Q: What does DFT (LDA) give for MoMgPb2O6 (space group #87) ((001) biaxial strain, ε = -3%)?
A: The calculated electronic band gap is 1.14 eV.

Q: What does GW (G₀W₀@PBE) give for In2SeS (space group P21/m)?
A: The calculated electronic band gap is 1.21 eV.